DFT results

7-cation-layer free-standing (001) slab of C2/m θ-Al₂O₃, pristine surface, indexed using lattice parameters 11.8, 2.9 and 5.6 Å by r2SCAN+rVV10 (remark: the same calculation in HSE06 missed its lab check; the k-mesh can miss a band edge) => ionisation energy (from the bulk band edge, face with the higher vacuum level) 10.19 eV, ionisation energy (from the bulk band edge, face with the lower vacuum level) 8.42 eV
freestanding (110)-oriented tetragonal Hf₀.₅Zr₀.₅O₂ (P42/nmc) thin film with a thickness of 6 cation layers, Miller indices referred to a 3.6 × 3.6 × 5.2 Å cell, alternating Hf and Zr planes, 1 HF adsorbed per 26 Å² cell on each surface by HSE06 on r2SCAN+rVV10 geometries (remark: this method missed its lab check; it may have no barrier to the lower form; sensitive to the arrangement of H; only metastable; the k-mesh can miss a band edge) => ionisation energy (from the bulk band edge, mean of both faces) 8.88 eV
freestanding ZrO₂ membrane with (1̄01) faces and 16 cation layers, derived from the monoclinic P21/c polymorph, bare surfaces by r2SCAN+rVV10 (remark: not checked against measurements; the k-mesh can miss a band edge) => ionisation energy (mean of both faces) 6.58 eV, electron affinity (mean of both faces) 2.39 eV, computed band gap (counting any surface states) 4.19 eV
unsupported (101) nanosheet comprising 12 cationic layers of orthorhombic Pca21-HfO₂, polar c axis, bare surfaces by one-shot HSE06 on r2SCAN+rVV10 orbitals and geometries (remark: this method missed its lab check; it may have no barrier to the lower form; only metastable; the k-mesh can miss a band edge) => ionisation energy (from the bulk band edge, polarization's positive face) 5.44 eV, ionisation energy (from the bulk band edge, polarization's negative face) 9.55 eV
a free-standing (11-20) film of 10 cation layers cut from wurtzite (P63mc) ZnO, with 1 HF taken up on each face per 29 Å² cell by one-shot HSE06 on r2SCAN+rVV10 orbitals and geometries (remark: this method missed its lab check; sensitive to the arrangement of H; the k-mesh can miss a band edge) => ionisation energy (from the bulk band edge, mean of both faces) 8.18 eV
a free-standing (001) film of 6 cation layers cut from β (C2/m) Ga2O3, indexed on a 12.2 × 3.0 × 5.8 Å cell, 2×1 cell, with 4 HF taken up on each face per 37 Å² cell by r2SCAN+rVV10 (remark: not checked against measurements; some molecules are loosely bound and turn easily; sensitive to the arrangement of H; the k-mesh can miss a band edge) => ionisation energy (mean of both faces) 9.32 eV, electron affinity (mean of both faces) 6.24 eV, computed band gap (counting any surface states) 3.07 eV
substrate-free ultrathin film of anatase-type TiO₂ (parent space group I41/amd, (001) orientation, 6 cation layers), εxx = εyy = -2%, clean slab by one-shot HSE06 on r2SCAN+rVV10 orbitals and geometries (remark: this method missed its lab check; the k-mesh can miss a band edge) => ionisation energy (from the bulk band edge, mean of both faces) 8.12 eV
freestanding MgO thin film with (110) surfaces and 10 cation layers derived from the Fm-3m rocksalt structure, (2×2) surface cell of 50 Å², 7 H₂O adsorbed per side by r2SCAN+rVV10 (remark: not checked against measurements; some molecules are loosely bound and turn easily; sensitive to the arrangement of H; the k-mesh can miss a band edge) => ionisation energy (mean of both faces) 6.96 eV, electron affinity (mean of both faces) 1.48 eV, computed band gap (counting any surface states) 5.47 eV
(101̄0) slab in vacuum with 6 cation layers cleaved from bulk wurtzite AlN (space group P6_3mc), (2×1) surface cell of 31 Å², 3 H₂O adsorbed per side by one-shot HSE06 on r2SCAN+rVV10 orbitals and geometries (remark: not checked against measurements; some molecules are loosely bound and turn easily; sensitive to the arrangement of H; the k-mesh can miss a band edge) => ionisation energy (mean of both faces) 6.09 eV, electron affinity (mean of both faces) 1.48 eV, computed band gap (counting any surface states) 4.61 eV